When GaB2N2P (space group I-4m2) is calculated with PBEsol+D3, the formation enthalpy is -0.4 eV/atom.
When Ruddlesden-Popper Ba2ZrO4 (at 3 GPa) is calculated with PBEsol (remark: without LO-TO splitting), the highest optical phonon frequency at Γ is 546 cm^-1.
When MnHfF6 (space group P-1) is calculated with r²SCAN, the net magnetic moment μ is 0.0 Bohr magnetons per atom.
When MgCdZn2S4 (space group Amm2) is calculated with r²SCAN, the volume per atom is 23 Å³ per atom.
When VZn3Cu2 (space group P4/mmm) is calculated with r²SCAN, the ρλ along the c-axis is 12.73 10⁻¹⁶ Ω m².
We ran HSE06 on ZrNiCdAl (space group P-6m2) (on the lattice of ZrNiAuAl) and found that its theoretical band gap is 0.0 eV.
When Ga4NP2As (space group Cm) (-1.2% biaxial strain in the (001) plane) is calculated with PBEsol (remark: without LO-TO splitting), the highest optical phonon frequency at Γ is 569 cm^-1.
When HfAg2 (space group P4/nmm) (at 5 GPa) is calculated with r²SCAN, the lattice constant a is 3.120 Å, the c lattice constant is 11.19 Å, the mass density is 12.01 g cm⁻³, the average nearest-neighbor distance is 2.857 Å, the shortest bond length from Ag to its first coordination sphere is 2.807 Å and the largest Ag–ligand distance in the first coordination shell is 3.475 Å.